Si–N bond cleavage in SiF<sub>3</sub>-NHCH<sub>3</sub> (a cluster model of SiCN) by OH⁻ in aqueous solution, with 3 extra explicit water molecules and 1 M etchant, via an associative route / r2SCAN-D4/SMD//B3LYP-D4 (remark: this method missed its lab check; the change with temperature is unreliable; ωB97M-V's Si-N barriers are far below those from measured etch rates) / base-10 logarithm of the per-bond Eyring rate in s⁻¹ at 80 °C and an etchant concentration of 1 mol L⁻¹: 6.4
Ge–Si bond cleavage in Ge(OH)<sub>3</sub>-SiH<sub>3</sub> (a cluster model of SiGe) by NH<sub>2</sub>O⁻ in aqueous solution, with 3 extra explicit water molecules and 1 M etchant, via an associative route / r2SCAN-D4/SMD//B3LYP-D4 (remark: this method missed its lab check; the change with temperature is unreliable; B3LYP-D4 and ωB97M-V disagree, so the saddle may be misplaced; ωB97M-V's barriers for Ge and SiGe are far above those from measured etch rates) / base-10 logarithm of the per-bond Eyring rate in s⁻¹ at 80 °C and an etchant concentration of 1 mol L⁻¹: -3.0
Si–N bond cleavage in SiF<sub>3</sub>-NHCH<sub>3</sub> (a cluster model of SiCN) by HF<sub>2</sub>⁻ in aqueous solution, with 3 extra explicit water molecules and 1 M etchant, via an associative route / ωB97M-V/C-PCM//B3LYP-D4 (remark: this method missed its lab check; the change with temperature is unreliable; ωB97M-V's Si-N barriers are far below those from measured etch rates) / base-10 logarithm of the per-bond Eyring rate in s⁻¹ at 80 °C and an etchant concentration of 1 mol L⁻¹: 5.2
aqueous cleavage of the Si-O bond of SiF-O at a bridgehead of the cage Si(OSiH2O)3SiH (a cluster model of SiO2) by H3PO4, with 3 extra explicit water molecules and 1 M etchant, via an associative route / r2SCAN-D4/SMD//B3LYP-D4 (remark: this method missed its lab check; the change with temperature is unreliable) / base-10 logarithm of the per-bond Eyring rate in s⁻¹ at 80 °C and an etchant concentration of 1 mol L⁻¹: 2.5 / base-10 logarithm of the per-bond Eyring rate in s⁻¹ at 160 °C and an etchant concentration of 1 mol L⁻¹: 2.4
the aqueous cleavage of the Al-N bond of Al(NH2)2(NH3)-NHAl(NH2)2(NH3) (a cluster model of AlN) by F⁻, 3 further explicit waters, etchant at 1 mol/L, a path on which the metal first binds the new group / r2SCAN-D4/SMD//B3LYP-D4 (remark: this method missed its lab check; the change with temperature is unreliable; the metal has fewer neighbors than in many solids, so may react far more easily than its film; the metal may hold too few waters; ωB97M-V's barriers on metals are below measured ones; forms with a further bridge, which can be much lower, were left out) / base-10 logarithm of the per-bond Eyring rate in s⁻¹ at 80 °C and an etchant concentration of 1 mol L⁻¹: 3.5
reaction of H<sub>3</sub>O⁺(aq) with the SiO<sub>2</sub> model cluster Si(OSiH<sub>3</sub>)(OH)<sub>2</sub>-OSiH<sub>3</sub> that hydrolyzes the Si–O bond, with 2 extra explicit water molecules and 1 M etchant, via an associative route / r2SCAN-D4/SMD//B3LYP-D4 (remark: this method missed its lab check; the change with temperature is unreliable; probably too high, as the hydronium must stay beside the bond) / base-10 logarithm of the per-bond Eyring rate in s⁻¹ at 80 °C and an etchant concentration of 1 mol L⁻¹: -1.2 / base-10 logarithm of the per-bond Eyring rate in s⁻¹ at 160 °C and an etchant concentration of 1 mol L⁻¹: -0.3
aqueous-phase reaction of H<sub>2</sub>O<sub>2</sub> with the germanium silicate model cluster GeF<sub>3</sub>–OSi(OH)<sub>3</sub> that breaks the Ge–O bond but preserves the O–O bond, with 3 extra explicit water molecules and 1 M etchant, via an associative route / r2SCAN-D4/SMD//B3LYP-D4 (remark: this method missed its lab check; the change with temperature is unreliable; counts from a minimum that may not be reached) / base-10 logarithm of the per-bond Eyring rate in s⁻¹ at 80 °C and an etchant concentration of 1 mol L⁻¹: 6.8
aqueous etch step in which HF<sub>2</sub>⁻ breaks the Si-O bond of the Ga-silicate cluster Si(OH)<sub>3</sub>-OGa(OH)<sub>2</sub>(H<sub>2</sub>O), with 3 extra explicit water molecules and 1 M etchant, via an associative route / ωB97M-V/C-PCM//B3LYP-D4 (remark: this method missed its lab check; the change with temperature is unreliable; the metal has fewer neighbors than in many solids, so may react far more easily than its film; the metal may hold too few waters; forms with a further bridge, which can be much lower, were left out) / base-10 logarithm of the per-bond Eyring rate in s⁻¹ at 80 °C and an etchant concentration of 1 mol L⁻¹: 6.7
aqueous cleavage of the Ge-O bond of Ge(GeH3)3-OGeH3 (a cluster model of germanium's native oxide) by F⁻, with 3 extra explicit water molecules and 1 M etchant, via an associative route / PBE0-D3(BJ)/SMD//B3LYP-D4 (remark: this method missed its lab check; the change with temperature is unreliable; rough, as its top isn't a saddle) / base-10 logarithm of the per-bond Eyring rate in s⁻¹ at 80 °C and an etchant concentration of 1 mol L⁻¹: -1.3
oxidation of the Si–Ge bond in the SiGe cluster model SiH(OH)<sub>2</sub>-GeH<sub>3</sub> by H<sub>2</sub>SO<sub>5</sub> in aqueous solution, multi-step oxidation pathway, 3 extra explicit waters, 1 mol L⁻¹ pre-associated etchant / PBE0-D3(BJ)/SMD//B3LYP-D4 (remark: this method missed its lab check; the change with temperature is unreliable; ωB97M-V's barriers for Ge and SiGe are far above those from measured etch rates) / log10(k<sub>Eyring</sub>/s⁻¹) per bond at 80 °C with 1 mol/L pre-associated etchant: 2.3 / log10(k<sub>Eyring</sub>/s⁻¹) per bond at 130 °C with 1 mol/L pre-associated etchant: 2.6
wet OH⁻ etch of the Si-C bond in SiF<sub>3</sub>-CH=CH<sub>2</sub> (cluster model of low-k film, as-made or plasma-exposed), with 3 extra explicit water molecules and 1 M etchant, via an associative route / DLPNO-CCSD(T)/CBS//B3LYP-D4 plus ωB97M-V/SMD solvation (remark: this method missed its lab check; the change with temperature is unreliable) / base-10 logarithm of the per-bond Eyring rate in s⁻¹ at 80 °C and an etchant concentration of 1 mol L⁻¹: -7.8
aqueous cleavage of the Si-N bond of Si(OSi(OH)3)(OH)2-NHSiH3 (a cluster model of nitride with silica on it) by water (helped by NH3), with 3 extra explicit water molecules and 1 M etchant, via an associative route / ωB97M-V/C-PCM//B3LYP-D4 (remark: this method missed its lab check; the change with temperature is unreliable; ωB97M-V's Si-N barriers are far below those from measured etch rates) / base-10 logarithm of the per-bond Eyring rate in s⁻¹ at 80 °C and an etchant concentration of 1 mol L⁻¹: 1.9
scission of the Si-N bond of Si(NH<sub>2</sub>)<sub>2</sub>(OH)-NH<sub>2</sub> (a Si3N4 model cluster) by H<sub>2</sub>PO<sub>4</sub>⁻ in aqueous solution, with 3 extra explicit water molecules and 1 M etchant, via an associative route / LC-ωPBE-D3(BJ)/SMD//B3LYP-D4 (remark: this method missed its lab check; the change with temperature is unreliable; ωB97M-V's Si-N barriers are far below those from measured etch rates) / base-10 logarithm of the per-bond Eyring rate in s⁻¹ at 80 °C and an etchant concentration of 1 mol L⁻¹: 8.1 / base-10 logarithm of the per-bond Eyring rate in s⁻¹ at 160 °C and an etchant concentration of 1 mol L⁻¹: 7.2
Si-O bond cleavage in Si(OH)<sub>3</sub>-OH by H<sub>3</sub>PO<sub>4</sub> in aqueous solution, no explicit water beyond the model, etchant concentration 1 mol·L⁻¹, associative mechanism / LC-ωPBE-D3(BJ)/SMD//B3LYP-D4 (remark: this method missed its lab check; the change with temperature is unreliable) / base-10 logarithm of the per-bond Eyring rate in s⁻¹ at 80 °C and an etchant concentration of 1 mol L⁻¹: 3.1 / base-10 logarithm of the per-bond Eyring rate in s⁻¹ at 160 °C and an etchant concentration of 1 mol L⁻¹: 3.3
OH⁻ + N(CH<sub>3</sub>)<sub>4</sub>⁺ cleavage of Si(OH)<sub>3</sub>-H at its Si-H bond in water, 3 more waters included explicitly, 1 mol dm⁻³ etchant with its components already associated, proceeds associatively / LC-ωPBE-D3(BJ)/SMD//B3LYP-D4 (remark: this method missed its lab check; the change with temperature is unreliable; B3LYP-D4 and ωB97M-V disagree, so the saddle may be misplaced) / log10(k<sub>Eyring</sub>/s⁻¹) per bond at 80 °C with 1 mol/L pre-associated etchant: 4.6
Si–F bond cleavage in Si(OH)<sub>3</sub>-F by H2O in aqueous solution, microsolvated with 1 extra H2O, in neat H2O, associative (via adduct) / PBE0-D3(BJ)/SMD//B3LYP-D4 (remark: this method missed its lab check; the change with temperature is unreliable) / decadic logarithm of the Eyring–Polanyi rate per bond in s⁻¹ at 80 °C in neat water: -2.5 / decadic logarithm of the Eyring–Polanyi rate per bond in s⁻¹ at 160 °C in neat water: -1.2
reaction in which the OH⁻ anion, accompanied by the N(CH<sub>3</sub>)<sub>4</sub>⁺ cation, splits the Si–O bond of Si(CH<sub>3</sub>)<sub>2</sub>(OH)–OSiH<sub>3</sub> (a cluster model of a low-permittivity organosilicate) in water, 3 more waters included explicitly, 1 mol dm⁻³ etchant with its components already associated, proceeds associatively / PBE0-D3(BJ)/SMD//B3LYP-D4 (remark: this method missed its lab check; the change with temperature is unreliable) / log10(k<sub>Eyring</sub>/s⁻¹) per bond at 80 °C with 1 mol/L pre-associated etchant: 2.4
aqueous cleavage of the Ga-O bond of Ga(OH)2(H2O)-OSn(OH)3 (a cluster model of an oxide of In, Ga, Zn or Sn, such as IGZO or ITO) by oxalic acid, 1 M etchant, 3 more waters treated explicitly, bond from the metal to the incoming group forms first / r2SCAN-D4/SMD//B3LYP-D4 (remark: this method missed its lab check; the change with temperature is unreliable; the metal has fewer neighbors than in many solids, so may react far more easily than its film; the metal may hold too few waters; ωB97M-V's barriers on metals are below measured ones; forms with a further bridge, which can be much lower, were left out) / base-10 logarithm of the per-bond Eyring rate in s⁻¹ at 80 °C and an etchant concentration of 1 mol L⁻¹: 5.4
H<sub>3</sub>PO<sub>4</sub>-mediated aqueous Si–O bond hydrolysis in the Si(NH<sub>2</sub>)(OH)<sub>2</sub>-OSiH<sub>3</sub> cluster model of SiO_xN_y, with 3 extra explicit water molecules and 1 M etchant, via an associative route / LC-ωPBE-D3(BJ)/SMD//B3LYP-D4 (remark: this method missed its lab check; the change with temperature is unreliable; probably overstates the barrier, as another protonated group would leave first; rough, as its top isn't a saddle) / base-10 logarithm of the per-bond Eyring rate in s⁻¹ at 80 °C and an etchant concentration of 1 mol L⁻¹: 4.3 / base-10 logarithm of the per-bond Eyring rate in s⁻¹ at 160 °C and an etchant concentration of 1 mol L⁻¹: 5.8
Si-C oxidation in SiF<sub>3</sub>-CH<sub>2</sub>SiH<sub>3</sub> (SiC or SiCO cluster model) by H<sub>2</sub>O<sub>2</sub> with F⁻, aqueous, multi-step oxidation pathway, 3 extra explicit waters, 1 mol L⁻¹ pre-associated etchant / PBE0-D3(BJ)/SMD//B3LYP-D4 (remark: this method missed its lab check; the change with temperature is unreliable) / log10(k<sub>Eyring</sub>/s⁻¹) per bond at 80 °C with 1 mol/L pre-associated etchant: -3.5
the aqueous cleavage of the Si-O bond of Si(CF3)(OH)2-OSiH3 (a cluster model of a low-k film or a silane's monolayer) by OH⁻, 3 further explicit waters, etchant at 1 mol/L, associative path / PBE0-D3(BJ)/SMD//B3LYP-D4 (remark: this method missed its lab check; the change with temperature is unreliable) / base-10 logarithm of the per-bond Eyring rate in s⁻¹ at 80 °C and an etchant concentration of 1 mol L⁻¹: 4.8
H<sub>3</sub>PO<sub>4</sub>-assisted hydrolysis of the Si–N bond of SiH-NH at a corner of the Si<sub>4</sub>(NH)<sub>6</sub> cage (silicon nitride cluster model, other corners H-terminated) in aqueous solution, with 3 extra explicit water molecules and 1 M etchant, via an associative route / r2SCAN-D4/SMD//B3LYP-D4 (remark: this method missed its lab check; the change with temperature is unreliable; rough, as its top isn't a saddle; ωB97M-V's Si-N barriers are far below those from measured etch rates) / base-10 logarithm of the per-bond Eyring rate in s⁻¹ at 80 °C and an etchant concentration of 1 mol L⁻¹: 10.7 / base-10 logarithm of the per-bond Eyring rate in s⁻¹ at 160 °C and an etchant concentration of 1 mol L⁻¹: 9.4
Si-N bond-breaking reaction in wet etching of silicon nitride by aqueous F⁻ (cluster model SiF<sub>3</sub>-N(SiH<sub>3</sub>)<sub>2</sub>), no explicit water beyond the model, etchant concentration 1 mol·L⁻¹, associative mechanism / DLPNO-CCSD(T)/CBS//B3LYP-D4 plus ωB97M-V/SMD solvation (remark: this method missed its lab check; the change with temperature is unreliable; rough, as its top isn't a saddle; with so few waters the barrier may be far off; ωB97M-V's Si-N barriers are far below those from measured etch rates) / base-10 logarithm of the per-bond Eyring rate in s⁻¹ at 80 °C and an etchant concentration of 1 mol L⁻¹: -10.0
H<sub>3</sub>PO<sub>4</sub> attack on Si(OH)F<sub>2</sub>-CH<sub>2</sub>SiH<sub>3</sub> (a cluster representing SiC or SiCO) in water leading to Si–C cleavage, with 3 extra explicit water molecules and 1 M etchant, via an associative route / r2SCAN-D4/SMD//B3LYP-D4 (remark: this method missed its lab check; the change with temperature is unreliable) / base-10 logarithm of the per-bond Eyring rate in s⁻¹ at 80 °C and an etchant concentration of 1 mol L⁻¹: -10.4 / base-10 logarithm of the per-bond Eyring rate in s⁻¹ at 160 °C and an etchant concentration of 1 mol L⁻¹: -8.2
the aqueous cleavage of the Si-P bond of SiF3-PH2 (a cluster model of phosphorus-doped silicon) by HF, 3 further explicit waters, etchant at 1 mol/L, associative path / DLPNO-CCSD(T)/CBS//B3LYP-D4 plus ωB97M-V/SMD solvation (remark: this method missed its lab check; the change with temperature is unreliable) / base-10 logarithm of the per-bond Eyring rate in s⁻¹ at 80 °C and an etchant concentration of 1 mol L⁻¹: 5.0
Ge-N scission by HF at an oxidized Ge nitride surface (aqueous, cluster model GeF<sub>3</sub>-NH<sub>2</sub>), with 3 extra explicit water molecules and 1 M etchant, via an associative route / PBE0-D3(BJ)/SMD//B3LYP-D4 (remark: this method missed its lab check; the change with temperature is unreliable) / base-10 logarithm of the per-bond Eyring rate in s⁻¹ at 80 °C and an etchant concentration of 1 mol L⁻¹: -0.6
aqueous oxidation of the Si-H bond of Si(OSiH<sub>3</sub>)(SiH<sub>3</sub>)<sub>2</sub>-H (a cluster model of silicon's native oxide) by H<sub>2</sub>O<sub>2</sub> with HF, multi-step oxidation pathway, 3 extra explicit waters, 1 mol L⁻¹ pre-associated etchant / r2SCAN-D4/SMD//B3LYP-D4 (remark: this method missed its lab check; the change with temperature is unreliable) / log10(k<sub>Eyring</sub>/s⁻¹) per bond at 80 °C with 1 mol/L pre-associated etchant: 1.1
Si-H cleavage reaction between the OH⁻ anion and SiGe in aqueous media (cluster model: SiH(GeH<sub>3</sub>)(OH)-H), with 3 extra explicit water molecules and 1 M etchant, via an associative route / ωB97M-V/C-PCM//B3LYP-D4 (remark: this method missed its lab check; the change with temperature is unreliable) / base-10 logarithm of the per-bond Eyring rate in s⁻¹ at 80 °C and an etchant concentration of 1 mol L⁻¹: 4.9
oxidation by aqueous ClO⁻ of the Ge–Ge bond in germanium modeled as a GeH(GeH<sub>3</sub>)<sub>2</sub>–GeH<sub>3</sub> cluster, one-step oxidation, [etchant] = 1 M, 3 extra explicit H2O / ωB97M-V/C-PCM//B3LYP-D4 (remark: this method missed its lab check; the change with temperature is unreliable; only the oxidant's O transfer was searched, and its Cl transfer may be much faster; ωB97M-V's barriers for Ge and SiGe are far above those from measured etch rates) / base-10 logarithm of the per-bond Eyring rate in s⁻¹ at 80 °C and an etchant concentration of 1 mol L⁻¹: -6.2
aqueous cleavage of the Sn-O bond of Sn(OH)3-OGa(OH)2(H2O) (a cluster model of an oxide of In, Ga, Zn or Sn, such as IGZO or ITO) by HF with H3O⁺, pathway with the new ligand coordinating to the metal first, 3 additional explicit waters, preformed etchant complex at 1 mol/L / ωB97M-V/C-PCM//B3LYP-D4 (remark: this method missed its lab check; the metal has fewer neighbors than in many solids, so may react far more easily than its film; the metal may hold too few waters; ωB97M-V's barriers on metals are below measured ones; forms with a further bridge, which can be much lower, were left out) / log10(k<sub>Eyring</sub>/s⁻¹) per bond at 25 °C with 1 mol/L pre-associated etchant: -0.1
attack of HF(aq) that breaks the Si–N bond of SiF<sub>3</sub>-NHSiH<sub>3</sub> (a cluster representing silicon nitride), +1 explicit H2O, [etchant] = 1 M, associative route / DLPNO-CCSD(T)/CBS//B3LYP-D4 plus ωB97M-V/SMD solvation (remark: this method missed its lab check; the change with temperature is unreliable; rough, as its top isn't a saddle; ωB97M-V's Si-N barriers are far below those from measured etch rates) / base-10 logarithm of the per-bond Eyring rate in s⁻¹ at 80 °C and an etchant concentration of 1 mol L⁻¹: 3.2
aqueous cleavage of the Si-O bond of Si(C<sub>6</sub>H<sub>5</sub>)(OH)<sub>2</sub>-OSiH<sub>3</sub> (a cluster model of a low-k film or a silane's monolayer) by water, pure water, 3 explicit water molecules added, via the associative pathway / ωB97M-V/C-PCM//B3LYP-D4 (remark: this method missed its lab check; the change with temperature is unreliable) / decadic logarithm of the Eyring–Polanyi rate per bond in s⁻¹ at 80 °C in neat water: -2.9 / decadic logarithm of the Eyring–Polanyi rate per bond in s⁻¹ at 160 °C in neat water: -1.7